Simulation summary

* HCOOH(a) → CHOH(a) + O(a) on the Ru(0001) surface with a preadsorbed chlorine density of 5.9 atoms/nm², supercell area of 1.02 nm²: harmonic transition-state theory on optB88-vdW//rev-vdW-DF2 (remark: the same calculation in rev-vdW-DF2 missed its lab check on clean surfaces' barriers) 200 °C forward rate constant, log10(k/s⁻¹) 0.4, 300 °C forward rate constant, log10(k/s⁻¹) 2.5, 400 °C forward rate constant, log10(k/s⁻¹) 3.9
* the reaction CuCl* → Cu* + Cl* on Al/Cu-terminated θ-CuAl2(101): harmonic transition-state theory on rev-vdW-DF2 (remark: this method missed its lab check on barriers; it probably has a faster way to split) 200 °C forward rate constant, log10(k/s⁻¹) 11.7, 300 °C forward rate constant, log10(k/s⁻¹) 11.8, 400 °C forward rate constant, log10(k/s⁻¹) 11.9, log10 of the reverse rate coefficient in s⁻¹ per surface site at 300 °C, for unit coverages of the reacting species 10.4, common logarithm of the reaction probability per molecule striking the surface from the gas at 300 °C 0.0
* the reaction Si3H8* → SiH3SiH2SiH2* + H* on Si-terminated tetragonal WSi2(112) precovered with 4.0 N(CH3)2 per nm², 1.24 nm² cell: harmonic transition-state theory on optB88-vdW//rev-vdW-DF2 (remark: the same calculation in rev-vdW-DF2 missed its lab check on clean surfaces' barriers) 200 °C forward rate constant, log10(k/s⁻¹) 3.6, 300 °C forward rate constant, log10(k/s⁻¹) 5.0, 400 °C forward rate constant, log10(k/s⁻¹) 6.0, log10 of the reverse rate coefficient in s⁻¹ per surface site at 300 °C, for unit coverages of the reacting species 1.3, log10 γ (reaction probability per gas-phase collision with the surface, no blocking by the layer, 300 °C) -6.7
* F–P bond cleavage in adsorbed PF on Rh(100), leaving F* and P*: harmonic transition-state theory on RPBE//rev-vdW-DF2 200 °C forward rate constant, log10(k/s⁻¹) -1.8, 300 °C forward rate constant, log10(k/s⁻¹) 0.8, 400 °C forward rate constant, log10(k/s⁻¹) 2.6, log10 of the reverse rate coefficient in s⁻¹ per surface site at 300 °C, for unit coverages of the reacting species 5.2
* the reaction cyclo[CH2CH2CH2CHCHCH]* → chd* + H* on Si/Ti-terminated Ti5Si3(0001), chd: 1,3-cyclohexadiene: harmonic transition-state theory on RPBE//rev-vdW-DF2 (remark: the program warned about an electronic state) 200 °C forward rate constant, log10(k/s⁻¹) 4.4, 300 °C forward rate constant, log10(k/s⁻¹) 5.8, 400 °C forward rate constant, log10(k/s⁻¹) 6.8, log10 of the reverse rate coefficient in s⁻¹ per surface site at 300 °C, for unit coverages of the reacting species -0.9
* the reaction MoO2Cl2* → MoOCl2* + O* on Mo(321) precovered with 7.2 CH3 per nm², 1.11 nm² cell: harmonic transition-state theory on RPBE//rev-vdW-DF2 (remark: the layer rearranges into a higher form than its reference, and a lower one may exist; the saddle has no imaginary mode on a rigid slab; the search may have missed a lower arrangement of the layer; may be too fast, as any rise to the separated fragments isn't counted) 200 °C forward rate constant, log10(k/s⁻¹) 8.9, 300 °C forward rate constant, log10(k/s⁻¹) 9.6, 400 °C forward rate constant, log10(k/s⁻¹) 10.1
* reaction Ta((CH3)3CN)(N(CH3)2)2* → Ta((CH3)3CN)(N(CH3)2)* + N(CH3)2* on N-terminated ε-TaN(10-11): harmonic transition-state theory on rev-vdW-DF2 (remark: this method missed its lab check on barriers) 200 °C forward rate constant, log10(k/s⁻¹) 3.3, 300 °C forward rate constant, log10(k/s⁻¹) 5.1, 400 °C forward rate constant, log10(k/s⁻¹) 6.4, log10 of the reverse rate coefficient in s⁻¹ per surface site at 300 °C, for unit coverages of the reacting species 4.1
* the reaction SiHCl3* → SiHCl2* + Cl* on Si-terminated PtSi(011) (axes b < a < c) precovered with 15.8 Si per nm², 1.58 nm² cell: harmonic transition-state theory on RPBE//rev-vdW-DF2 (remark: the search may have missed a lower arrangement of the layer; the saddle is mainly another motion than the bond's breaking; the reactant is unbound in this method, so this means little) 200 °C forward rate constant, log10(k/s⁻¹) 4.1, 300 °C forward rate constant, log10(k/s⁻¹) 5.5, 400 °C forward rate constant, log10(k/s⁻¹) 6.5